First-principles data

[DFT (r2SCAN)] rutile (titanium dioxide), Cr-on-Ti substitution, spin-polarized, total moment 1 μB at charge state +1 and 2 μB at charge state 0 (remark: depends on the cell's size; from an extrapolated curve; such values missed their lab check): relaxation energy (charge +1, from the geometry of charge 0) = 0.85 eV, Huang Rhys factor (charge +1, from the geometry of charge 0) = 23